[PET-OMat-S (machine-learned potential)] In2GaAlN4 (P3m1), P3m1 order with 10% unlike pairs: energy relative to the P3m1 order with 40% unlike pairs = 1.798 meV/atom